Computed values

CF3CHO adsorbed on Ir(211)
functional: r2SCAN+rVV10//rev-vdW-DF2
remark: the same calculation in rev-vdW-DF2 missed its lab check
E$_{ads}$ (negative if bound): -2.22 eV
formation energy relative to H$_2$O(g), CH$_4$(g), HF(g) and H$_2$(g): 2.95 eV

RuCp2 adsorbed on bare Si0.5Ge0.5(100), with buckled dimers (p(2×2)), intact molecule, surface coverage 0.82 nm^-2
functional: r2SCAN+rVV10
remark: this method missed its lab check; partly dissociated, with a bond stretched by over 18%; one random arrangement of the alloy
adsorption energy E$_{ads}$ (negative = exothermic): -1.76 eV

am-SiO$_2$ with a surface OH concentration of 4.1 per nm², C atom (in C3H9Si; bonded to 3 H and Si; one of 3 alike) of the adsorbed product of the step O-H* + SiMe3Cl → O-SiMe3* + HCl, at a coverage of 0.69/nm²
functional: PBEsol ΔSCF on r2SCAN+rVV10 geometries
remark: not checked against measurements; one small patch, and a learned potential made the glass; the surface is metastable, as it has a lower form; the product may have lower forms
C 1s binding energy shift relative to C bonded to 3 H and one Si in gas-phase SiMe3Cl: -0.42 eV

amorphous In-Zn oxide (In:Zn = 1:3), O atom (bonded to 2 In and 2 Zn at 1.98 to 2.29 Å), defect-free, quenched sample 4
functional: HSE06 on r2SCAN geometries
remark: such values missed their lab check; a learned potential made the glass
¹⁷O QCC (C_Q): 3.25 MHz

WC-type molybdenum phosphide
functional: r2SCAN+SOC
remark: not checked against measurements
ρλ along the a axis at constant λ: 12.9 ×10⁻¹⁶ Ω m²
product of bulk resistivity and electron mean free path for current along c, with constant mean free path: 9.16 ×10⁻¹⁶ Ω m²
product of bulk resistivity and electron mean free path, averaged over current directions, with constant mean free path: 11.4 ×10⁻¹⁶ Ω m²

bare Ru(0001) surface, reaction Hf(OtBu)4 → C16H35HfO4* + H* (by C-H scission; Hf(OtBu)4 = tetrakis(tert-butoxo)hafnium) at a full inhibitor layer of aniline (bound by aniline → C6H6N* + ½ H2; 1.9 per nm²), 1.57 nm² surface unit cell
functional: r2SCAN+rVV10
interatomic distance between the reacting carbon and hydrogen atoms at the transition state: 1.62 angstrom
interatomic distance between the reacting hydrogen and ruthenium atoms at the transition state: 1.70 angstrom
interatomic distance between the reacting carbon and ruthenium atoms at the transition state: 2.29 angstrom

SiO$_2$/Si$_{0.75}$Ge$_{0.25}$(001) strained to Si, O atom (bonded to 2 Si at 1.64 to 1.65 Å with an angle of 152°; 1.5 Å from the defect's centre; 1.0 Å into the amorphous SiO2 from the interface) at a Ge vacancy (charge 0; 0.5 Å into the Si0.75Ge0.25 from the interface) in a stack
functional: DFT-HSE06
remark: one small model of the interface; the alloy is an ordered stand-in; atoms move off their sites
q_O (IAO, ground state): -0.91 e

wurtzite AlN with Ca on 25% of the cation sites and Si on 25% of the cation sites, stress-free, one quasi-random Al24Ca12Si12N48 cell, uniform polarization reversal through the layered hexagonal structure
functional: DFT-r2SCAN
remark: the same calculation in r2SCAN+rVV10 missed its lab check; real films switch at far lower fields
forward intrinsic coercive field (maximum-slope estimate from the switching path): 49.7 MV/cm
theoretical intrinsic coercivity from the steepest slope of the polarization-reversal path, backward: 39.5 MV/cm

Si$_{30}$C$_{10}$O$_{55}$H$_{30}$ model of organosilicate glass (SiCOH) with a methyl-to-silicon ratio of 1:3, reaction Si-CH3 + H2 → Si-H + CH4 of one molecule with one Si-CH3 bond, one bond selected for low E$_{TS}$, r = 1.83 Å, θ(Si–C–X) = 107°/112°/113°, nearest neighbors of attacked Si: 3 O and 1 C, of leaving C: 3 H and 1 Si
functional: transition-state theory on r2SCAN+rVV10
remark: not checked against measurements; the glass is a bond-switching model; other bonds change too; no tunnelling or back reaction
pre-exponential factor including the ZPE term at 25 °C (log10 of the value in s⁻¹): 8.1
log₁₀ k (k in s⁻¹, from the reactant complex, 400 °C): -13.6
log10 of the reaction rate per bond in s⁻¹ at 400 °C, in equilibrium with the gas at 1 bar: -15.1
pre-exponential factor including the ZPE term at 400 °C (log10 of the value in s⁻¹): 8.2
log₁₀ k (k in s⁻¹, from the reactant complex, 900 °C): -4.4
log10 of the reaction rate per bond in s⁻¹ at 900 °C, in equilibrium with the gas at 1 bar: -5.8

Al$_2$Ti intermetallic (No. 65), aluminum–titanium divacancy, axes labelled so that a is shorter than b
functional: DFT-PBEsol
remark: the same calculation in r2SCAN missed its lab check on diffusion in compounds; a lower path may exist
migration energy along a: 1.46 eV
activation energy for diffusion along a (formation + migration), stoichiometric crystal at 300 °C: 4.51 eV
migration barrier along the a axis relative to the lowest metastable state on the path: 1.02 eV
migration barrier along b: 1.47 eV
activation energy for diffusion along b (formation + migration), stoichiometric crystal at 300 °C: 4.51 eV
migration energy along the c axis: 1.68 eV

ZrO$_2$ in the monoclinic P21/c phase with cation-site fractions of 6.25% Y and 6.25% Gd and a compensating O-site vacancy fraction of 3.12%, zero stress, one Zr$_{28}$Y$_2$Gd$_2$O$_{62}$ special quasirandom structure (SQS)
functional: DFT-PBEsol
remark: not checked against measurements; a more distorted form of the stress-free polar phase is lower
total energy difference with respect to the polar Pca2_1 polymorph: -41.2 meV per formula unit

two-atom system of uncharged Nb and Ir in free space, spin-polarized (unrestricted), lowest state found
functional: scalar-relativistic CCSD(T)
remark: less sure, as one determinant describes the pair poorly; unlike r2SCAN's
number of excess majority-spin electrons at a distance of 2 Å: 0.00